Crystal; Symmetry; System; observed; Functional; Remark; Calculated energy band gap [eV]
CsTmCdTe₃; Cmcm, no. 63; on the r2SCAN+rVV10 structure; band gap = 2.01 eV (orthorhombic); DD-r2SCANH; 4f levels left out; 2.67
ordered chalcopyrite zinc tin phosphide; -; -; band gap = 1.66 eV (298 K, direct); HSE06, corrected for spin-orbit coupling; -; 1.66
Cs2CdGe3S8; P212121; -; band gap = 3.38 eV (orthorhombic); r2SCAN0; -; 4.54
mullite-type Bi₂Fe₄O₉; -; -; band gap = 2.1 eV (approximate value); HSE06+D3; D3 may have made this false; 3.57